monoclinic HfO₂, substitutional Si on the Hf site adjacent to substitutional Lu on the Hf site, q = -1
functional: r2SCAN meta-GGA
Bader charge of O (one atom 4.3 Å from the defect's centre): -1.30 e
Bader charge of Hf (one atom 4.3 Å from the defect's centre): 2.66 e
Bader charge of Hf (one atom 4.5 Å from the defect's centre): 2.65 e
Bader charge of Hf (one atom 4.9 Å from the defect's centre): 2.66 e